amorphous In-Sn oxide (In:Sn = 5:1) by DFT (r2SCAN) (remark: a learned potential made the glass; not checked against measurements) => share of Sn atoms with coordination number 5 25 %, share of Sn atoms with coordination number 6 73 %, share of Sn atoms with coordination number 7 2 %